Simulation summary

HSE06 hybrid DFT run on tetragonal barium peroxide, under uniaxial strain of -3% in the [100] direction finished: calculated smallest direct gap = 3.885 eV
DFT (PBEsol) run on RbCdP [P4/nmm, No. 129] finished: Debye temperature (elastic) = 212.3 K
PET-OMat-S (machine-learned potential) run on Au2SnSb [R-3m, No. 166], +1.5% isotropic strain within the (11-20) plane finished: strain energy per atom = 1.837 meV/atom, mean in-plane stress (negative in compression) = 0.778 GPa
DFT (PBEsol) run on Mg2Cd3S5 [R3m, No. 160], at a pressure of 1 GPa finished: low-frequency dielectric constant = 8.2